Computed values

ZnGaPS (No. 160), P<sub>S</sub>[0] defect, 28-site supercell by r2SCAN => average displacement of first-nearest-neighbor atoms away from the defect site -0.062 angstrom, largest displacement of a host atom 0.088 angstrom
gallium(III) nitride (No. 36), C<sub>N</sub> defect, +1.5% (11-20) epitaxial strain, dopant fraction 1/16 by PBE => ΔE<sub>sub</sub> 3.3 eV
MgCd<sub>3</sub>Zn<sub>4</sub>O<sub>8</sub> (No. 156) by PBE => average electron effective mass 0.11 mₑ
ZrNb<sub>3</sub>B<sub>8</sub> (No. 191), v<sub>B</sub>[0] defect (site 1 of 2), 24-site supercell, all Δμ = 0 relative to the elemental phases by r2SCAN => formation energy 0.9 eV
Hf<sub>2</sub>Zr<sub>3</sub>AlN<sub>6</sub> (No. 5) by PBEsol => density of electronic states g(E) within roughly 0.4 eV on either side of the Fermi level 0.233 states/eV per atom
Ta<sub>3</sub>Mo<sub>2</sub>C<sub>5</sub> (No. 71) by PET-MAD-S 1.6 (machine-learned potential) => E<sub>form</sub> -0.4 eV atom⁻¹
(001) MoGeSi surface (No. 63), 4.6 Å thick by r2SCAN => workfunction 4.4 eV
HfTiGe2Si2 (F222), Sc substituting for Ti, 25% Sc by LDA => density of electronic states g(E) within roughly 0.4 eV on either side of the Fermi level 0.373 states/eV per atom
ThCr2Si2-type LaCo<sub>2</sub>P<sub>2</sub> by AM05 => density of electronic states g(E) within roughly 0.4 eV on either side of the Fermi level 0.864 states/eV per atom
KLiNb<sub>2</sub>O<sub>6</sub> (No. 146) by PBEsol => energy relative to the composition-weighted average of LiNbO<sub>3</sub> and KNbO<sub>3</sub> in their R3c forms 50.98 meV per atom
(001) NaCl-type tin antimonide surface, 6.1 Å thick by PBEsol => density of electronic states g(E) within roughly 0.2 eV on either side of the Fermi level 0.447 states/eV per atom
TiTaAgAl3 (Amm2), (010) surface, 4.0 Å film by PBE => density of electronic states g(E) within roughly 0.2 eV on either side of the Fermi level 1.100 states/eV per atom
La<sub>2</sub>CaSnO<sub>6</sub> (No. 148), Bi<sub>Sn</sub> defect, substituted fraction x = 1/4 by PBE => lattice constant a 6.048 angstrom, lattice constant c 14.60 angstrom, ⟨d⟩ from the doped site to its 6 NNs 2.234 angstrom, relative change in volume per atom 2.752 %
scandium niobate (No. 7) by PBEsol => average electron effective mass 1.62 mₑ
Ba2ScTaS6 (R-3), (11-20) surface, 3.5 Å film by WC => VBM depth below vacuum 5.3 eV
(11-20) InGaPAs surface (No. 160), 8.3 Å thick by PBE => VBM depth below vacuum 5.1 eV